Simulation summary

Crystal  Symmetry  Method  Result
Na₄Sc₃MoO₈  R3̄m  r2SCAN+U  magnitude of the Mo quadrupole coupling constant 0.983 MHz; highest-frequency Mo NQR line 0.295 MHz
RbCu₂Br₃  Cmcm  r2SCAN with spin–orbit coupling  Eg (r2SCAN+SOC) 2.17 eV
BaSn₂F₁₀  C2/c  r2SCAN  atomic volume 14.3 Å³/atom
Gd₃ScO₆  Cmc2₁  r2SCAN  main component Vzz of the EFG tensor at Sc -6.02 ×10²¹ V/m²; ηQ(Sc) 0.81; magnitude of the Sc quadrupole coupling constant 32.0 MHz; highest-frequency Sc NQR line 6.39 MHz